DFT results

Q: What does r²SCAN give for Pb2(IO3)(PO4) (P2_1/c)?
A: The formation energy per atom is -1.47 eV atom⁻¹.

Q: What does r2SCAN+rVV10 give for C2H6CsF2Ga (C2/c)?
A: The formation energy per atom is -0.97 eV atom⁻¹.

Task: estimate the r2SCAN+rVV10 result for Y4SnTe4 (yttrium tin telluride) (C2/m).
Answer: formation energy per atom -1.52 eV atom⁻¹

Q: What does r²SCAN give for RbAuSiH6 (P1)?
A: The formation energy per atom is -0.10 eV atom⁻¹.

Task: estimate the r²SCAN result for ordered IrGe0.5Si0.5 (Pmn2_1).
Answer: formation energy per atom -0.52 eV atom⁻¹

Q: What does r2SCAN+rVV10 give for the Rb-Na-Ga-Bi compound Rb2NaGaBi2 (Ibam)?
A: The formation energy per atom is -0.47 eV atom⁻¹.

Q: What does r²SCAN give for BaGe2F6 (C2/c)?
A: The formation energy per atom is -2.94 eV atom⁻¹.

Q: What does r²SCAN give for the Pt-Ag compound PtAg3 (R-3m)?
A: The formation energy per atom is -0.04 eV atom⁻¹.

Q: What does r²SCAN give for TaNb14Sb (tantalum niobium antimonide) (P4/mmm)?
A: The formation energy per atom is -0.05 eV atom⁻¹.

Q: What does r2SCAN+rVV10 give for As2O3 (C2)?
A: The formation energy per atom is -1.28 eV atom⁻¹.
In the lab, As2O3 (phase not stated) shows a formation enthalpy of -156.4 kcal/mol (298 K).

Task: estimate the r2SCAN+rVV10 result for V2CS2 (P-3m1).
Answer: formation energy per atom -0.89 eV atom⁻¹

Q: What does r²SCAN give for V4MoSb4 (I4/m)?
A: The formation energy per atom is -0.18 eV atom⁻¹.

Task: estimate the r2SCAN+rVV10 result for C3H6AgClN4 (Pnma).
Answer: formation energy per atom -0.01 eV atom⁻¹

Task: estimate the r²SCAN result for LaW2Ge2C (P4/mmm).
Answer: formation energy per atom -0.34 eV atom⁻¹

Q: What does r²SCAN give for the Mn-Rh-Pt compound MnRh2Pt (P4/mmm)?
A: The formation energy per atom is -0.35 eV atom⁻¹.

Q: What does r²SCAN give for Bi4Pd6O19 (bismuth palladium oxide) (I23)?
A: The formation energy per atom is -0.71 eV atom⁻¹.